Computed values

crystal  system  theory  remark  dopant or impurity segregation energy, bulk Mo substitutional site as zero (negative if trapped) [eV]
Sb at the bcc Mo Σ9 (114)[1-10] symmetric tilt GB  replacing Mo at the most open boundary site, coverage of one solute atom per 0.84 nm²  DFT-r2SCAN  this method missed its lab check  -1.09